compound & symmetry & method & volume [Å³ per atom] \\
\hline
Hf3SnO8 & P-43m & DFT (PBE) & 11.2 \\
PbSiSb2 & R3m & DFT-LDA & 33.4 \\